Simulation summary

compound; space group; theory; calculated energy gap [eV]; observed
calcite-type lutetium orthoborate; -; an optimally tuned hybrid with spin-orbit coupling; 8.40; -
tetragonal La2SnO; P4/nmm; DFT-HSE06; 0.00; -
rhombohedral SrAl2As2O7; R32; DFT-r2SCAN; 4.78; -
cubic LaY3O6; Ia-3; DFT-HSE06; 5.51; -
MgCd3Se4; P-43m; an optimally tuned hybrid with spin-orbit coupling; 2.52; -
trigonal Ba3Al3NbSi2O14; P321; DFT-HSE06; 5.55; -
trigonal Ca10(PO4)6Se; P-3; TASK; 5.93; -
LaCrO3; Pnma; DFT-HSE06; 4.41; band gap = 3.21 eV (powder)